| Formula | Space group | Case | Theory | Remark | Shortest center-to-vertex distance in the Pd coordination polyhedron [Å] | Distance from palladium to the furthest atom in its first coordination sphere [Å] |
|---|---|---|---|---|---|---|
| IrPd<sub>3</sub>Si<sub>4</sub> | Pm | - | PBE | - | 2.423 | 2.953 |
| Fe<sub>3</sub>Co<sub>8</sub>Pd | P2/m | - | PBEsol | - | 2.501 | 2.556 |
| PdAg<sub>2</sub>Cu<sub>3</sub>Sn<sub>2</sub> | Pm | - | PBE | - | 2.767 | 3.039 |
| CoPd2Au2Cu | Pm | - | PBE | - | 2.571 | 2.906 |
| Pd<sub>2</sub>Se<sub>3</sub>S | P2<sub>1</sub> | - | rev-vdW-DF2 | - | 2.374 | 2.497 |
| Pt<sub>3</sub>PdGe<sub>4</sub> | Pm | - | r²SCAN | - | 2.487 | 3.003 |
| Ba<sub>2</sub>Pt<sub>5</sub>Pd<sub>5</sub> | Cmmm | -2.25% biaxial strain in the (001) plane | PBEsol | doubtful | 2.664 | 2.713 |